Computed values

1. intermetallic Ta2Au3 in P4/nmm: r2SCAN meta-GGA (remark: without LO-TO splitting) highest-frequency Γ mode without LO–TO splitting 162 cm^-1
2. intermetallic BaIr2Cu in R3m: HSE06 hybrid DFT DOS within ~0.2 eV of E_F 0.740 states/eV per atom, Fermi velocity averaged over the Fermi surface 3.202 10⁵ m/s
3. scandium gallium aluminum nitride Sc3GaAlN5 in I4mm: DFT-LDA atomic volume 10.1 Å³/atom
4. SrCaPtCu in F-43m: HISS+SOC theoretical E_g 0.00 eV